Calculated properties

Within PET-OMat-S (machine-learned potential), Sn4Se3Te (Cmmm) is found to have a formation energy of -0.39 eV per atom.
triclinic Ga3AuO6 (P-1) was studied in DFT-r2SCAN (remark: doubtful: it includes the strain energy of another functional's geometry), where its formation energy equals -1.56 eV per atom.
AuCuS (Cmcm) was studied in LAK (remark: doubtful: it includes the strain energy of another functional's geometry), where its formation energy equals -0.25 eV per atom.
Within DFT-PBEsol, trigonal Ba3SrFe2Se9 (P3m1) (remark: not the ground state) is found to have a formation energy of -1.01 eV per atom.